TASK run on V_O–2H complex near the a-Al2O3/β-Ga2O3(-201) interface, site 3.3 Å deep in the β-Ga2O3 layer from interface 1 (remark: one site in one model; shallow levels aren't counted; the passivant doesn't stay bonded at the defect; includes a wider rearrangement of the stack; its depth differs with its charge) finished: stable charge state at EF = VBM of β-Ga2O3 = 4 e, favored defect charge state with the Fermi level at EC of β-Ga2O3 = 0.00 e
HISS run on H interstitial near the interface of a-SiO2 and the (-201) face of β-phase Ga2O3, z = 1.6 Å into a-SiO2 (z = 0 at interface 2), nearest bonded atoms 1 O at q = +1 and 1 Ga at q = -1 (remark: one site in one model; shallow levels aren't counted; its depth differs with its charge) finished: stable charge state at EF = VBM of β-Ga2O3 = 1 e, favored defect charge state with the Fermi level at EC of β-Ga2O3 = -1 e